cubic OsCaCs2H6 in Fm-3m
functional: r2SCAN
volume: 15.2 Å³/atom

LiNiCdIn in F-43m
functional: r2SCAN
density: 7.71 g/cm³
energy above competing phases: 26 meV/atom
cohesive energy: 2.64 eV/atom
states at Fermi level: 0.35 per eV per atom